Calculated properties

Q: What does HSE06 at r2SCAN's lattice give for C_i in 3C-carborundum in #216 (3C polytype, charge +2, D2d symmetry)?
A: The d(C–C) at the defect is 1.257 angstrom.